Computed values

At the DFT (LDA) level, Ca2TaSnO6 (P4/mmm) (P = 5 GPa) shows a change in volume of -2.776 %. According to DFT (PBEsol), NaYGe2O6 (P4/mmm) (P = 8 GPa) has a change in volume of -3.611 %.